DFT results

According to r2SCAN+rVV10, tetrakis(ethylmethylamido)hafnium adsorbed on bare Cu(111) surface (1.48 nm² supercell) has a nearest-neighbor distance from the molecule's Hf to surface Cu of 3.02 Å, a nearest-neighbor distance from the molecule's N to surface Cu of 2.22 Å, a percentage elongation of the most stretched Hf-N bond of the adsorbate of 4 % and a Bader charge of the adsorbate of 0.11 e.